Nb-Ti-Si-Te-O glass (cation ratio Nb:Ti:Si:Te = 62:20:7:11) by r2SCAN+rVV10 (remark: a learned potential made the glass) → electronic contribution to the dielectric constant 4.65, ε_s 24.2
Si31.5Ca12.2O18.6N37.7 glass by r2SCAN+rVV10 (remark: a learned potential made the glass) → density 2.939 g/cm3, Young's modulus 142.927 GPa, average cation coordination 4.656, bond length averaged over all bonds 2.009 Å, formation energy per atom (E_form) -1.827 eV/atom
Ta-Te-O glass (cation ratio Ta:Te = 45:55) by r2SCAN+rVV10 (remark: a learned potential made the glass) → Cahill-Watson-Pohl minimum thermal conductivity at room temperature 0.63 W/(m K), high-temperature limit of the Cahill-Pohl minimum thermal conductivity 0.66 W/(m K), longitudinal wave velocity 3.43 km/s, transverse speed of sound 1.95 km/s
HfO2 glass by r2SCAN+rVV10 (remark: a learned potential made the glass; this method failed its lab check; its conductivities tend to be low) → Allen–Feldman thermal conductivity κ_AF at T = 100 K 0.422 W/(m K), Allen–Feldman thermal conductivity κ_AF at T = 150 K 0.583 W/(m K), Allen–Feldman thermal conductivity κ_AF at T = 200 K 0.706 W/(m K), Allen–Feldman thermal conductivity κ_AF at T = 250 K 0.797 W/(m K), Allen–Feldman thermal conductivity κ_AF at T = 400 K 0.944 W/(m K), Allen–Feldman thermal conductivity κ_AF at T = 500 K 0.990 W/(m K)
amorphous Co62B33Ni5 by r²SCAN (remark: a learned potential made the glass) → density 7.98 g/cm3
Ta-N glass (35 at.% N, balance Ta) by r²SCAN (remark: a learned potential made the glass; some cells are partly ordered; this method failed its lab check) → total thermal conductivity κ_tot at 600 K 6.79 W/(m K)
B0.427C0.348N0.225:H glass (11 at.% H, 3.148 g/cc) by r2SCAN with HSE06's shift (remark: a learned potential made the glass; this method failed a lab check: refractive index) → optical constant n at 633 nm 2.837
amorphous Al76Hf15Si9 oxide by r2SCAN+rVV10 (remark: a learned potential made the glass; this method failed its lab check; its conductivities tend to be low) → κ_AF(300 K) 1.14 W/(m K), 300 K thermal diffusivity 0.470 mm²/s
Ti-Nb-Bi-Te-O glass (cation ratio Ti:Nb:Bi:Te = 40:11:8:41) by r2SCAN+rVV10 (remark: a learned potential made the glass; this method failed its lab check; its conductivities tend to be low) → κ_AF(300 K) 0.667 W/(m K), 300 K thermal diffusivity 0.302 mm²/s
ITZO glass (Zn:Sn:In = 70:18:12) by r2SCAN+rVV10 (remark: a learned potential made the glass) → electronic contribution to the dielectric constant 4.35, ε_s 13.8
S-Ge-Se glass (33 at.% Ge and 30 at.% Se, balance S) by r2SCAN+rVV10 (remark: a learned potential made the glass; its conductivities tend to be high) → Cahill-Watson-Pohl minimum thermal conductivity at room temperature 0.30 W/(m K), high-temperature limit of the Cahill-Pohl minimum thermal conductivity 0.31 W/(m K), longitudinal wave velocity 2.46 km/s, transverse speed of sound 1.39 km/s
amorphous Al60Ba40 oxide by r2SCAN+rVV10 (remark: a learned potential made the glass; this method failed its lab check; its conductivities tend to be low) → κ_AF(300 K) 0.647 W/(m K), 300 K thermal diffusivity 0.342 mm²/s
Si14.6Al12.4Mg10.2B7.1O29.5N26.2 glass by r2SCAN+rVV10 (remark: a learned potential made the glass) → average Born effective charge of Al 2.71 e, average Born effective charge of B 2.03 e, average Born effective charge of Mg 2.06 e, average Born effective charge of N -2.22 e, average Born effective charge of O -1.92 e, average Born effective charge of Si 3.12 e
Sc2O3 glass, H_{O}, mean over sites by HSE06 (remark: this method missed its lab check; a learned potential made the glass) → vertical transition level (0 → +1) relative to the valence band maximum 3.61 eV, energy separation from the vertical 0 → +1 level up to the conduction band edge 1.87 eV, vertical transition level (-1 → 0) relative to the valence band maximum 3.92 eV, energy separation from the vertical -1 → 0 level up to the conduction band edge 1.60 eV
Si-Al-Ta-O glass (cation ratio Si:Al:Ta = 83:12:5) by HSE06 (remark: a learned potential made the glass) → computed E_gap (incl. tail states) 5.438 eV
amorphous Si39Se50Te11 by r2SCAN with HSE06's shift (remark: a learned potential made the glass; this method failed a lab check: Tauc gap, between like materials) → computed optical band gap (Tauc) 1.949 eV